First-principles data

HSE06 run on ordered Zn0.2Cd0.8S in #82 finished: formation energy from the elements = -0.8 eV atom⁻¹